CrB-type VB (Cmcm) (+2.4% biaxial strain in the (100) plane) was studied in vdW-DF3-opt2, where its lowest optical phonon at the zone centre (negative if imaginary) equals 269.0 cm⁻¹.